First-principles data

Crystal, Symmetry, System, Method, Remark, Result
(101)-oriented α-cristobalite SiO2 with 4.9 single surface silanol groups per square nanometer, -, "etch step (*O)3Si(OCH3) + HF(g) → (*O)2SiF(OCH3) + *OH (HF breaking the Si-O back bond), 1.63 nm² cell", HSE06-D3(BJ)//r2SCAN+rVV10, -, "theoretical E_gap (thin slab, incl. surface states, before reaction) 7.32 eV; position of the slab's highest filled level prior to reaction, with the vacuum level set to zero -8.56 eV; lowest unoccupied orbital energy of the initial slab on the absolute vacuum scale -1.23 eV; theoretical thin-slab band gap including surface states at the transition state 6.98 eV; theoretical thin-slab band gap including surface states with the products adsorbed 7.65 eV"
amorphous Si3N4 with 4.3 NH2 and 4.3 NH per nm², -, "bis(cyclopentadienyl)ruthenium adsorbed on a full inhibitor layer of acetic acid (bound by AcOH + NH2* → C2H3O2* + NH3; 4.3 per nm²), less one molecule per cell,, 1.16 nm² cell, gas at 10 Pa", transition-state theory on r2SCAN+rVV10, not checked against measurements; one patch of a glass that a learned potential made; the slab has a lower form; with estimated vibrations, "log10 θ_mol,eq (fractional, non-reactive) at 250 °C -5.0"
"formation of solid WSi2 from W(C6H6)2(g), 2 SiHCl3(g) and 2 H2(g) with release of 2 C6H6(g) and 6 HCl(g)", -, -, r2SCAN+rVV10//rev-vdW-DF2, "this method missed its lab check, putting depositions too far uphill", reaction energy from total electronic energies 1.12 eV; Gibbs free energy of reaction at 200 °C and 1 bar partial pressure of each gas -0.92 eV; Gibbs free energy of reaction at 300 °C and 1 bar partial pressure of each gas -1.34 eV; Gibbs free energy of reaction at 400 °C and 1 bar partial pressure of each gas -1.75 eV
a free-standing (101) film of 5 cation layers cut from non-polar orthorhombic (Pbcn) Hf0.5Zr0.5O2, -, "indexed on a 4.9 × 5.7 × 5.2 Å cell, Hf and Zr in alternate planes, bare", PBEsol on r2SCAN+rVV10 geometries, not checked against measurements; it may have no barrier to the lower form; only metastable, surface energy σ (mean of both faces) 1.54 J/m²; ΔE vs. bulk monoclinic (P21/c) 932.8 meV per cation; absolute vacuum-level difference between the two surfaces 0.34 eV
(11-20)-oriented 180° domain wall in Al0.833Sc0.083B0.083N with the wurtzite structure, -, "the armchair inversion boundary, one random arrangement of 240 sites", PBEsol on r2SCAN+rVV10 geometries, not checked against measurements, EDW 245 mJ/m²; average domain wall migration barrier per unit area for a one-step advance of a flat wall 210 mJ/m²
"oxygen atom at a regular site near the amorphous SiO2/amorphous InGaZnO4 interface, structural model 2", -, "2.3 Å into the amorphous InGaZnO4 from interface 1, total charge +1, reaction: O-H → H on another O, sought towards the channel's middle", HSE06, one path at one site in one model; not checked against measurements, "Ea,fwd 1.37 eV; Ea,rev 0.66 eV; energy difference between final and initial states, E_f − Ei 0.71 eV"
reaction Rh(CH2CHCH2)(CO)2* + O* → Rh(CH2CHCH2)(CO)* + CO2* on the Rh(211) surface, -, -, harmonic transition-state theory on RPBE//rev-vdW-DF2, "the saddle is only one stage's, and another may be higher; DFT didn't follow the whole path", "log10 of the forward reaction rate per site in s⁻¹ at unit coverages and 200 °C -4.9; log10 of the forward reaction rate per site in s⁻¹ at unit coverages and 300 °C -1.8; log10 of the forward reaction rate per site in s⁻¹ at unit coverages and 400 °C 0.4; log10(k_rev/s⁻¹) at 300 °C, per site at unit coverages 4.2"
W(C6H6)2 crystal, -, "molecular crystal, space group Pa-3, 4 formula units per primitive cell, hypothetical packing copied from the Cr analogue", r2SCAN-D4//rev-vdW-DF2, "the same calculation in rev-vdW-DF2 missed its lab check on differences between like compounds; melting and decomposition are ignored; this method overstates metal-organics' vapor pressures, on average over tenfold; the crystal wasn't fully relaxed", decadic logarithm of the saturation pressure p_sat in Pa at 25 °C -1.2; decadic logarithm of the saturation pressure p_sat in Pa at 100 °C 1.9; decadic logarithm of the saturation pressure p_sat in Pa at 150 °C 3.3; decadic logarithm of the saturation pressure p_sat in Pa at 200 °C 4.4; temperature for a sublimation pressure of 1 Torr 382 K
gaseous Fe(chd)(CO)2, -, "name: dicarbonyl(1,3-cyclohexadiene)iron", ωB97M-V//ωB97X-D3(BJ), not checked against measurements; a ground state's spin is unsure, adiabatic ionization energy 6.08 eV; vertical electron affinity 1.06 eV
InGaZnO4 (amorphous), -, "O atom (bonded to 1 In, 1 Ga and 1 Zn; 3.68 Å from the defect) at an O vacancy (charge 0; the missing O was bonded to 1 Ga and 3 Zn; nearest metals Ga at 1.5 Å, Zn at 1.5 Å, Zn at 2.6 Å, Zn at 2.7 Å and Ga at 3.6 Å)", r2SCAN, not checked against measurements; a learned potential made the glass; with the core hole its sign may differ, "O 1s XPS binding energy shift (initial-state approximation) referenced to the mean of all O sites in the defect-free film 0.09 eV; O 1s binding energy shift in the initial-state approximation, relative to the same atom without the defect 0.10 eV"
cubic Ta, "Im-3m, No. 229", "interstitial Cl (Cl(i)) diffusion, under 1 bar of Cl2, as if the solution stayed dilute and no compound formed", r2SCAN + harmonic transition-state theory, not checked against measurements, log₁₀ of the permeability Φ (atoms m⁻¹ s⁻¹) at 100 °C -17.5; log₁₀ of the permeability Φ (atoms m⁻¹ s⁻¹) at 400 °C -1.9; log₁₀ of the permeability Φ (atoms m⁻¹ s⁻¹) at 800 °C 5.3
gaseous Te2, -, name: ditellurium, ωB97M-V//ωB97X-D3(BJ), spin-contaminated, Te 5p component of the MO emptied upon vertical ionization 100 %; r.m.s. radius of the orbital that loses an electron on vertical ionisation 1.9 Å
Nb2N, P-31m, "Co on N's site, the lowest of the inequivalent sites, rich limits set by the pure elements or spontaneous vacancies, ignoring other compounds", PBEsol on r2SCAN geometries, not checked against measurements, "Co impurity formation energy in the Nb-rich limit, referenced to bulk Co 2.50 eV; Co impurity formation energy in the N-rich limit, referenced to bulk Co 5.71 eV"
Pca2_1 ZrO2 (100) slab in vacuum (8 cation layers), -, "polar axis c, in-plane lattice relaxed, with areas as cut, bare", HSE06 on r2SCAN+rVV10 geometries, not checked against measurements, "bulk energy difference ΔE, parent phase minus monoclinic (P21/c) phase 62.7 meV per cation"
(111)-oriented TiN with O on every N site of the next growth layer and H attached to one of every three such O atoms, -, "C atom (in a molecule with no bond to the surface; bonded to 3 H and N; one of 3 alike) of intact adsorbed NMe3, coverage 1.08 per nm²", r2SCAN on r2SCAN+rVV10 geometries, "an idealized termination; the hole is probably overscreened in this small cell; a charge-transfer final state, so the main line may lie higher", "Bader charge on core-ionised C, counting the hole's positive charge -0.86 e; adsorbate Bader electron gain in the core-hole state (overstates charge transfer) 0.61"
S at the symmetric Σ7 [-111] tilt grain boundary on the (321) plane in bcc Mo, -, one solute atom per 0.93 nm², RPBE, only its sign in r2SCAN was checked against measurements, "change in ideal work of separation per segregant atom, Rice-Wang thermodynamic model, segregant at its most favourable site on either fracture surface (negative if embrittling) -2.05 eV"
"aqueous conversion of [Ce(SO4)2(OH)(H2O)3]⁻ (distorted dodecahedral, singlet, ligand bound by 4 sulfuryl O) to [Ce(SO4)2(OH)(H2O)4]⁻ (capped square antiprismatic, singlet, ligand bound by 4 sulfuryl O)", -, "balanced by liquid water; ligand, in any protonation state: sulfate", r2SCAN-D4/SMD//B3LYP-D4 with no outer waters, not checked against measurements, ΔG⦵ at 25 °C 10.7 kJ mol⁻¹
"bare, distorted (100) surface of cubic TaN", -, "surface Ta atom (bonded to 5 N, and to Cl of the adsorbate; 0.6 Å below the adsorbate-free surface's top heavy atom) beside reacted Cl2 (split into 2 × Cl (on Ta)), coverage 0.65 per nm²", r2SCAN ΔSCF on r2SCAN+rVV10 geometries, "its lab check passed, but had no case like this; the thin slab distorts; the surface is metastable, as it has a lower form; the slab is probably too thin, so it may be 0.4 eV off; other products may be lower", XPS chemical shift of Ta 4f7/2 from the substrate component -0.25 eV; ΔBE_initial(Ta 4f7/2) vs. substrate peak -0.31 eV; final-state (screening) contribution to the Ta 4f7/2 binding energy shift from the substrate line 0.06 eV
SiI3OC(CH3)(CHC(CH3)(O)) adsorbed on Ru/Si-terminated CsCl-type RuSi(110), -, -, detailed balance with unit sticking on rev-vdW-DF2, "this method missed its lab check on binding energies; a lower, chelated state may have been missed", log10(kd/s⁻¹) for desorption at 200 °C 2.4; log10(kd/s⁻¹) for desorption at 300 °C 5.5; log10(kd/s⁻¹) for desorption at 400 °C 7.6
breakup of the free negative ion TaO(NH2)2⁻ into Ta(NH2)2⁻ and O fragments, -, -, ωB97M-V//ωB97X-D3(BJ), not checked against measurements, energy change on dissociation at 0 K 8.64 eV
an isolated pair of neutral Tl and Pb atoms, -, "lowest electronic state found, classical scattering by the repulsive part of the potential, by centre-of-mass energy", scalar-relativistic r2SCAN, not checked against measurements, σMT(E = 100 eV) 6.33 Å²; σMT(E = 300 eV) 4.25 Å²; σMT(E = 1000 eV) 2.52 Å²; σMT(E = 3000 eV) 1.45 Å²
otherwise hydrogen-covered silicon (001)-(2×1) surface, -, "reaction SiH2CH3* → SiH* + CH4(g) (elimination from an adsorbed fragment; the group's CH3 leaves with one of its own H atoms) at the two atoms of one dimer (Si-SiH2CH3 and Si-H), 2.36 nm² cell", r2SCAN+rVV10, not checked against measurements, "overall reaction energy, products separated 1.81 eV; energy change of reaction up to the adsorbed products 1.70 eV; E_des of the gaseous product 0.12 eV"
"V_O filled by two H in amorphous In-Ga-Zn-O, In:Ga:Zn = 1:1:2", -, "mean over sites, Fermi level at the conduction band minimum, against ½O2 and ½H2", HSE06, a learned potential made the glass; not checked against measurements, charged-state formation energy (q = +2) 2.82 eV; charged-state formation energy (q = 0) 3.54 eV
bare α-Al2O3(0001), -, "ordered monolayer of the phosphonic acid C6H6F9O3P (R-PO(OH)2 → RPO3H* + H*, R = 1H,1H,2H,2H-perfluorohexyl, H* on a surface anion), 2.56 molecules per nm², 1 per cell", rev-vdW-DF2, "this kind of calculation missed its lab check; such tilts were far too large; protons moved, so the layer isn't quite the equation's product; includes a rearrangement of the surface", chain tilt with respect to the substrate normal 62 degrees
P63mc ZnO containing 2.6×10²¹ cm⁻³ of Lu_Zn substitutional defects (6.25% of Zn sites), -, "periodic array of neutral dopants, at the undoped r2SCAN lattice, no spin-orbit coupling", TASK on r2SCAN geometries, the same calculation in HSE06 missed its lab check, "m_opt,∥c (undoped host, RBA, matched electron concentration) 0.545 mₑ; optical effective mass perpendicular to the c axis (undoped host, rigid bands, same electron concentration) 0.567 mₑ"
C, Fd-3m, S on C's site, DD-RSH-CAM, -, "zero-phonon line energy E_ZPL for capture of an electron by the defect with charge +2 2.82 eV; relaxation energy for electron capture in charge state +2 0.39 eV; mean energy of the phonons coupled to electron capture by a center of charge +2 93 meV; Huang–Rhys factor (lower bound) for electron capture in the +2 charge state 4.2; classical ΔEb for nonradiative electron capture at charge +2 3.80 eV; Eem (radiative e⁻ capture, initial charge +2) 2.43 eV"
CNH adsorbed on Si-terminated IrSi(011) (axes b < a < c), -, -, optB88-vdW//rev-vdW-DF2, the same calculation in rev-vdW-DF2 missed its lab check, "formation energy relative to CH4(g), NH3(g) and H2(g) 1.64 eV"
free pair of neutral sulfur and strontium atoms, -, "lowest electronic state found, relative to the separate atoms", scalar-relativistic LDA, not checked against measurements, V(r = 0.5 Å) 1184.7 eV; V(r = 0.6 Å) 670.0 eV; V(r = 0.7 Å) 415.6 eV; V(r = 0.8 Å) 272.6 eV; V(r = 0.9 Å) 181.5 eV; V(r = 1 Å) 120.1 eV
B1-phase Ga0.75Sc0.25N with Al occupying 8.33% of cation sites, -, "stress-free, one quasi-random Ga32Sc12Al4N48 cell", r2SCAN, -, a-axis length 4.285 Å
SiH3OC(CH3)(CHC(CH3)(O))(ads) → SiH2OC(CH3)(CHC(CH3)(O))(ads) + H(ads) on Ni(111), -, -, harmonic transition-state theory on RPBE//rev-vdW-DF2, it probably has a faster way to split; no saddle was found on the path; further bonds break past the saddle, "log10(k_rev/s⁻¹) at 300 °C, per site at unit coverages 6.9; log10 of the reactive sticking coefficient at 300 °C -5.6"
orthorhombic I2 Zr1, "Pmn21, No. 31", -, RPBE//rev-vdW-DF2, not checked against measurements, enthalpy of formation (from solid Zr and I₂ gas) -0.85 eV atom⁻¹
gas-phase fragmentation [Sn(SH)2]⁺ → [Sn(SH)]⁺ + SH, -, -, ωB97M-V//ωB97X-D3(BJ), not checked against measurements, energy change on dissociation at 0 K 1.28 eV